Crystal; Symmetry; System; Functional; Remark; Effective mass of electrons [m0]; measured
ordered SnGe0.5Si1.5N4; Pm; -3% (010) biaxial strain, out-of-plane dimension fixed; LDA; -; 0.37; -
GeS; -; two-dimensional crystal, constrained to the GeSe lattice; LDA; -; 0.31; -
ordered Cd0.6Zn0.4S0.6Se0.4; Cm; ε_[001] = +1.5%, uniaxial; r²SCAN; -; 0.14; -
ordered ZnS0.5Se0.25Te0.25; Pmm2; -3% (010) biaxial strain, out-of-plane dimension fixed; PBEsol; -; 0.14; -
Al2PAs; P3m1; +1.2% shear strain between [0001] and [1-100]; PBE; doubtful; 0.41; -
ordered AlP0.25As0.75; Pmm2; biaxially strained by +2% in the (001) plane; LDA; -; 0.33; -
ordered W0.5Mo0.5SeTe; P3m1; biaxially strained by -1% in the (0001) plane; rev-vdW-DF2; -; 0.51; -
InGa3Al2N6; Cm; ε_[010] = +2%, uniaxial; r²SCAN; -; 0.21; -
YInGa4Al2N8; Pm; -; PBEsol; -; 0.19; -
Pb3Ti2SnO9; Cm; -; r²SCAN+rVV10; doubtful; 1.49; -
SnTi2O6; C222; -; r²SCAN; -; 1.56; -
PAsO4; Pnma; -3% (100) biaxial strain, out-of-plane dimension fixed; rev-vdW-DF2; -; 1.13; -
Cd5ZnS3Se3; P3m1; -; PBE+D4; -; 0.09; -
Pb3Zr2TiO9; Amm2; -4.5% biaxial strain in the (100) plane; r²SCAN; doubtful; 0.53; -
Li2SiWO6; P4/m; -; r²SCAN; doubtful; 0.86; -
Cd3MnTe4; Pmm2; -; r²SCAN+rVV10; -; 0.14; -
MgLu2O4; I4/mmm; -; TASK; -; 0.50; -
CsLiSnN2; P-4m2; +1% (001) biaxial strain, out-of-plane dimension fixed; PBEsol; -; 0.20; -
ordered Hf0.4Zr0.6O2; I4/mmm; biaxially strained by +1.5% in the (001) plane; PBE; -; 0.89; -
TlCl; F-43m; -; PBEsol; -; 0.69; TlCl (Pm-3m): electron mass 0.56 m_e (polaron mass, cyclotron resonance)
InGa2AlO6; R3; +0.5% uniaxial strain along [1-100]; r²SCAN; -; 0.27; -
GeSiO4; P321; -; PBEsol; -; 0.57; -
ScGe2NbO8; I-4; ε_[001] = +1%, uniaxial; PBEsol; doubtful; 2.00; -
LiBiF6; R-3; -; PBE+D3; -; 1.28; -
GeZn3O4; P3m1; -; AM05; -; 0.25; -
Ge2Sc2O5; P-3m1; -; rev-vdW-DF2; -; 0.63; -
pyrite-type RuS2; Pa-3; at 9 GPa; PBEsol; -; 0.32; -
Mg2CdSnO4; Pm; at 4 GPa; PBEsol+D3; doubtful: the cells may differ in a second way, such as a distortion that only some of them made, so their differences needn't come from the stated change; 0.68; -
La2ScAlO6; P4/mmm; at 2 GPa; PBE; -; 0.64; -
cotunnite-type SrH2; -; -; optB88-vdW; -; 0.62; -
beta-tridymite SiO2; P63/mmc; -; LAK; -; 0.59; SiO2 (amorphous): electron mass 0.5 m_e (film, tunnelling effective mass, thermally grown thin oxide, Fowler-Nordheim tunnelling)
ordered Sc0.5Al0.5N; R-3m; biaxially strained by +1% in the (0001) plane; PBE; -; 0.35; -